- cubic scandium oxide, scandium–oxygen divacancy: PBE0 (remark: the host may rearrange around v_O–v_Sc(+2)) association energy (> 0 is attractive) for Va<sub>O</sub><sup>••</sup> + Va<sub>Sc</sub><sup>×</sup> → (Va<sub>O</sub>-Va<sub>Sc</sub>)<sup>••</sup> 1.41 eV
- rutile germanium dioxide, Ga incorporated on the Ge sublattice adjacent to Al incorporated on the Ge sublattice: HSE06 hybrid DFT association energy (> 0 is attractive) for Al<sub>Ge</sub><sup>×</sup> + Ga<sub>Ge</sub><sup>×</sup> → (Al<sub>Ge</sub>-Ga<sub>Ge</sub>)<sup>×</sup> 0.25 eV, association energy (> 0 is attractive) for Al<sub>Ge</sub><sup>×</sup> + Ga<sub>Ge</sub>′ → (Al<sub>Ge</sub>-Ga<sub>Ge</sub>)′ 0.25 eV, association energy (> 0 is attractive) for Al<sub>Ge</sub>′ + Ga<sub>Ge</sub>′ → (Al<sub>Ge</sub>-Ga<sub>Ge</sub>)′′ -0.36 eV
- polar orthorhombic hafnium oxide in Pca2<sub>1</sub>, Ti incorporated on the Hf sublattice adjacent to Sc incorporated on the Hf sublattice: HSE06 hybrid DFT association energy (> 0 is attractive) for E<sub>F</sub> at midgap 0.10 eV, association energy (> 0 is attractive) for neutral pair from neutral constituents 0.11 eV
- corundum (alumina), vacant O site adjacent to Si incorporated on the Al sublattice: HSE06 hybrid DFT (remark: Si_Al–v_O can rearrange into a lower defect) association energy (> 0 is attractive) for Si<sub>Al</sub><sup>•</sup> + Va<sub>O</sub><sup>••</sup> → (Si<sub>Al</sub>-Va<sub>O</sub>)<sup>•••</sup> -0.81 eV, association energy (> 0 is attractive) for Si<sub>Al</sub><sup>•</sup> + Va<sub>O</sub><sup>•</sup> → (Si<sub>Al</sub>-Va<sub>O</sub>)<sup>••</sup> -0.42 eV, association energy (> 0 is attractive) for Si<sub>Al</sub><sup>•</sup> + Va<sub>O</sub><sup>×</sup> → (Si<sub>Al</sub>-Va<sub>O</sub>)<sup>•</sup> 0.25 eV, association energy (> 0 is attractive) for Si<sub>Al</sub>′ + Va<sub>O</sub><sup>×</sup> → (Si<sub>Al</sub>-Va<sub>O</sub>)′ 1.76 eV
- HfZrO4 in Pc, Y on Hf's site next to Y on Zr's site, an ordered alloy: r2SCAN meta-GGA (remark: the host may rearrange around Y_Hf–Y_Zr(+2); the host may rearrange around Y_Hf(+1); the host may rearrange around Y_Zr(+1)) association energy (> 0 is attractive) for Y<sub>Hf</sub><sup>•</sup> + Y<sub>Zr</sub><sup>•</sup> → (Y<sub>Hf</sub>-Y<sub>Zr</sub>)<sup>••</sup> 0.11 eV
- InGaZnO<sub>4</sub> (IGZO) in P2/m, H interstitial adjacent to a vacant In site, ordered alloy structure: r2SCAN meta-GGA association energy (> 0 is attractive) for Va<sub>In</sub>′′ + H<sub>i</sub><sup>•</sup> → (Va<sub>In</sub>-H<sub>i</sub>)′ 2.16 eV, association energy (> 0 is attractive) for Va<sub>In</sub>′′′ + H<sub>i</sub><sup>•</sup> → (Va<sub>In</sub>-H<sub>i</sub>)′′ 2.41 eV
- monoclinic zirconia, F interstitial adjacent to Ca incorporated on the Zr sublattice: PBE0 (remark: Ca_Zr–F_i(-1) can rearrange into a lower defect; the host may rearrange around Ca_Zr–F_i(-1); Ca_Zr–F_i can rearrange into a lower defect; the host may rearrange around Ca_Zr(0); F_i can rearrange into a lower defect) association energy (> 0 is attractive) for Ca<sub>Zr</sub><sup>×</sup> + F<sub>i</sub>′ → (Ca<sub>Zr</sub>-F<sub>i</sub>)′ 1.80 eV
- alpha-quartz SiO2 in P3221, C on O's site next to Hf on Si's site: HSE06 hybrid DFT association energy (> 0 is attractive) for E<sub>F</sub> at midgap -0.50 eV, association energy (> 0 is attractive) for neutral pair from neutral constituents -0.50 eV
- zincblende silicon carbide, P incorporated on the Si sublattice adjacent to N incorporated on the C sublattice: HSE06 hybrid DFT association energy (> 0 is attractive) for E<sub>F</sub> at the VBM -1.10 eV, association energy (> 0 is attractive) for E<sub>F</sub> at midgap -1.10 eV, association energy (> 0 is attractive) for E<sub>F</sub> at the CBM -0.59 eV, association energy (> 0 is attractive) for neutral pair from neutral constituents -0.59 eV
- monoclinic gallium oxide, Ti incorporated on the Ga sublattice adjacent to S incorporated on the O sublattice: HSE06 hybrid DFT (remark: S_O–Ti_Ga(+5) may not be converged; S_O(+4) may not be converged; the host may rearrange around S_O(+4)) association energy (> 0 is attractive) for S<sub>O</sub><sup>••••</sup> + Ti<sub>Ga</sub><sup>•</sup> → (S<sub>O</sub>-Ti<sub>Ga</sub>)<sup>•••••</sup> -1.28 eV
- zinc-blende GaAs in F-43m, Se on As's site next to a vacancy of Ga: HSE06 hybrid DFT (remark: v_Ga can rearrange into a lower defect) association energy (> 0 is attractive) for Se<sub>As</sub><sup>•</sup> + Va<sub>Ga</sub>′ → (Se<sub>As</sub>-Va<sub>Ga</sub>)<sup>×</sup> 0.96 eV, association energy (> 0 is attractive) for Se<sub>As</sub><sup>•</sup> + Va<sub>Ga</sub>′′ → (Se<sub>As</sub>-Va<sub>Ga</sub>)′ 1.16 eV, association energy (> 0 is attractive) for Se<sub>As</sub><sup>•</sup> + Va<sub>Ga</sub>′′′ → (Se<sub>As</sub>-Va<sub>Ga</sub>)′′ 1.39 eV
- wurtzite GaN in P63mc, S on N's site next to interstitial N: HSE06 hybrid DFT (remark: S_N–N_i(+4) has rearranged away from the named sites; S_N–N_i(+4) may not be converged) association energy (> 0 is attractive) for S<sub>N</sub><sup>•</sup> + N<sub>i</sub><sup>•••</sup> → (S<sub>N</sub>-N<sub>i</sub>)<sup>••••</sup> -2.13 eV